Simulation summary

1. Bi2Ni2S5 in P-1: r²SCAN+rVV10 crystal density 6.18 g/cm³, E_hull (compound itself excluded from the hull) 74 meV per atom, cohesive energy 3.77 eV atom⁻¹